B3LYP-D4/C-PCM with 12 explicit outer waters run on [Ca(NH2OH)(OH)(H2O)6]⁺(aq), dodecahedral, singlet, ligand bound by 1 amine N, protonated at O on N; ligand, in any protonation state: hydroxylamine finished: average distance from calcium to the coordinated amino nitrogen = 2.671 angstrom, mean Ca–O(hydroxido) bond length = 2.369 angstrom, mean Ca–O(water) bond distance = 2.535 angstrom, n_HB donated to outer-shell waters = 10, number of hydrogen bonds accepted from outer-sphere water molecules = 5
PBEsol run on zinc-blende GaAs, cobalt interstitial (Co(i)), net charge: +1, number of unpaired electrons: 2 finished: Co self-force constant (same in all directions) = 2.4 eV/Å²
rev-vdW-DF2 run on N adatom on the mixed Co/Si-terminated CoSi(100) surface, 8 N* per cell, areal density 10.3 nm⁻², weakest-binding N at its minimum-energy site, other N* staying adsorbed (remark: metastable, as a structure with another adatom moved lies over 1 eV lower) finished: ν_min(N) (lowest of 3 modes, fixed host) = 364 cm-1, ν_mid(N) (middle of 3 modes, fixed host) = 434 cm-1, N vib. freq. (fixed host, max. of 3 modes) = 795 cm-1
r2SCAN on r2SCAN+rVV10 geometries run on adsorbate-free β-Si3N4(0001), O atom (bonded to C; O-C 1.14 Å; one of 2 alike) of intact adsorbed dicobalt hexacarbonyl tert-butylacetylene, coverage 0.67 × 10¹⁴ cm⁻² (remark: the surface is metastable, as it has a lower form; partly dissociated, with a bond stretched by over 18%; at best metastable, as a reacted form is lower; a bond of the surface opens; less sure, as electrons probably drifted into a level that the hole pulls down) finished: final-state Bader charge of O, including the core-hole charge = -0.67 e, Bader electrons gained by the adsorbate upon core-hole creation (overestimates the charge transfer) = 0.42
r2SCAN ΔSCF on HSE06 geometries run on amorphous In3GaZn2O8 capped with amorphous Al2O3, O atom (bonded to 1 Zn at 1.84 Å, 1 Ga at 1.86 Å and 1 In at 2.17 Å; 3.8 Å from the defect's centre; 1.8 Å into the amorphous In3GaZn2O8 from the interface) at an In vacancy with added 2 H (charge -1; 2.0 Å into the amorphous In3GaZn2O8 from the interface) in a stack (remark: atoms' shifts narrowly missed their lab check; one small model of the interface) finished: O 1s binding energy shift with respect to the same atom without the defect = -0.23 eV
r2SCAN molecular dynamics run on amorphous HfO2 with 6.7 OH per nm², then with OH replaced by F at 0.8 per nm², recoil ejection of HfF from the surface, one trajectory at 0 K in a 1.19 nm² cell, HfF recoiling as a unit along the outward normal with 15.4 eV, with 6 Hf-O bonds to the surface and Hf 1.67 Å under the highest atom, departing fragment: kicked atoms with clinging ligands, less any broken away (remark: may be off, as the trajectory didn't conserve energy well; a learned potential made the glass) finished: retarding force on the leaving fragment at 13.3 fs = 5.71 eV/Å, retarding force on the leaving fragment at 28.3 fs = 5.44 eV/Å, retarding force on the leaving fragment at 44.8 fs = 4.57 eV/Å, retarding force on the leaving fragment at 64.3 fs = -1.31 eV/Å, retarding force on the leaving fragment at 82.3 fs = 6.30 eV/Å, retarding force on the leaving fragment at 107.8 fs = 3.16 eV/Å
DD-PBE0 on HSE06 geometries run on diamond cubic Si (space group Fd-3m), substitutional indium dopant paired with a substitutional gold dopant (In(Si)–Au(Si)), charge -1, spin 1/2, about Cs symmetry, nucleus: Si with 4 Si at 2.35 to 2.37 Å, 2.36 Å from the atom with the most spin, mean of 2 alike finished: spin-up minus spin-down electron count in the atom's Voronoi cell = 0.035 electrons
ωB97M-V//r2SCAN+rVV10 with a CCSD(T) cluster correction run on diamond(001) (2×1), H-covered apart from the site, reaction PH2* → PH* + H* (decomposition of an adsorbed fragment; the group's H moves to a surface C atom that is bonded to its site) at the two atoms of one dimer (C-PH2 and bare C), slab model with a 1.01 nm² lateral cell (remark: not checked against measurements) finished: reaction energy (negative = exothermic) = -1.13 eV
LAK with a full core hole on r2SCAN geometries run on amorphous In-Ga-Zn-O (In:Ga:Zn = 1:4:1), O atom (neighbours Zn at 1.88 Å (which has 4 O), Ga at 1.89 Å (5 O), Zn at 1.99 Å (4 O), Ga at 2.15 Å (5 O)), quenched structure 7, no defects, broadening of 1 eV, energy axis shifted so the ZnO peak matches experiment (remark: not checked against measurements; a learned potential made the glass) finished: O K-edge XANES peak height (absolute cross section, peak 1 of 4) = 0.83 Mb, oxygen K-edge photoabsorption cross section at peak 2 of 4 = 1.01 Mb, O K-edge absorption cross section at the 3rd of 4 peaks = 0.53 Mb, O K-edge NEXAFS peak height (absolute cross section, 4th of 4 peaks) = 0.38 Mb
r2SCAN run on amorphous In-Ga-Zn oxide (In:Ga:Zn = 2:1:3), O atom (bonded to 1 In, 1 Ga and 1 Zn; 2.98 Å from the defect) (the higher in coupling of 2 such) at an O vacancy (charge 0; the missing O was bonded to 3 In and 1 Zn; nearest metals Zn at 1.9 Å, In at 1.9 Å, In at 2.1 Å, In at 2.3 Å and Ga at 3.3 Å) (remark: such values missed their lab check; a learned potential made the glass) finished: ¹⁷O NMR quadrupolar coupling parameter C_Q = 5.03 MHz, η_Q = 0.61
RPBE + harmonic transition-state theory on rescaled r2SCAN geometries and vibrations run on Nb4N3 (space group I4/mmm), B(i) migration, B onto N site with N pushed out, fastest direction in the (001) plane (remark: not checked against measurements; a lower path may have been missed) finished: log₁₀ D (D in m²/s) at 100 °C = -63.8, log₁₀ D (D in m²/s) at 400 °C = -37.7, log₁₀ D (D in m²/s) at 800 °C = -25.5, apparent activation energy of the diffusion coefficient at 400 °C = 4.35 eV, log₁₀ of the diffusivity prefactor in m²/s at 400 °C = -5.1
r2SCAN+rVV10 run on amorphous LaAlO3, reaction La-O + CH3OH → La-OCH3 + H-O of one molecule with one La-O bond, at one 2.33 Å bond picked as typical, with the attacked La bonded to 7 O, and the leaving O to 1 Al and 2 La at angles of 98° and 131° to the bond, at the transition state (remark: a learned potential made the glass; other bonds change too; the attacked bond doesn't fully break; a higher saddle may lie on the way) finished: partial charge of the attacked lanthanum from Bader analysis = 2.17 e, Bader effective charge of the departing O atom = -1.49 e, Bader charge of the oxygen from the molecule = -1.31 e, atoms-in-molecules (AIM) net charge of the transferred hydrogen = 0.59 e
RPBE//rev-vdW-DF2 run on hydrogen loss from adsorbed cyclo[CH2CH2CH2CH2CH2CH2CH2CH2] forming cyclo[CH2CH2CH2CH2CH2CH2CH2CH]* and H* on Al/Cu-terminated θ-CuAl2(101) (remark: the reactant is unbound in this method, so this means little) finished: E_TS − E_IS, with the adsorbed reactant as initial state = 1.88 eV
PBEsol on HSE06 geometries run on HfO2/SiO2 bilayer on (001)-oriented Si0.75Ge0.25 epitaxially strained to the Si lattice, interstitial H (charge -1; 1.3 Å into the amorphous SiO2 from the Si0.75Ge0.25/SiO2 interface at the channel's lower face; nearest its centre are H at 0.0 Å, Si at 1.5 Å and H at 2.3 Å) in a stack (remark: atoms' shifts narrowly missed their lab check; one small model of the interface; the alloy is an ordered stand-in) finished: defect-induced Si 2p BE shift in the initial-state approximation (one atom, 1.5 Å from the defect center) = -0.52 eV, defect-induced O 1s BE shift in the initial-state approximation (one atom, 2.5 Å from the defect center) = -0.31 eV, defect-induced O 1s BE shift in the initial-state approximation (one atom, 2.7 Å from the defect center) = -0.19 eV, defect-induced O 1s core-level binding energy shift (initial-state approximation, single atom at 3.0 Å from the defect centre, lower-valued of 2 groups there) = -0.07 eV, initial-state O 1s BE shift due to the defect for the atom with the higher of 2 distinct values 3.0 Å from its center = 0.07 eV, defect-induced Ge 2p BE shift in the initial-state approximation (one atom, 3.1 Å from the defect center) = -0.25 eV
r2SCAN on HSE06 geometries run on α-GaN, substitutional manganese impurity at the gallium site paired with a substitutional beryllium impurity at the gallium site (Mn(Ga)–Be(Ga)), charge +1, spin 1, about Cs symmetry, nucleus: Ga with 4 N at 1.93 to 2.01 Å, 3.2 Å from the atom with the most spin, mean of 2 alike finished: ⁶⁹Ga quadrupole coupling constant = 21.0 MHz, spin-up minus spin-down electron count in the atom's Voronoi cell = 0.009 electrons
LDA on rescaled PBEsol geometries run on TiN (space group Fm-3m), (153) facet, unreconstructed vicinal of Ti-terminated (111), edge termination lowest in energy in PBEsol at midpoint chemical potentials, minimum coordination 3 (on Ti), Δn_N = +1 per period relative to crystal and terraces (remark: not checked against measurements) finished: electron work function = 3.5 eV [experiment: TiN (Fm-3m): work function 4.7 eV]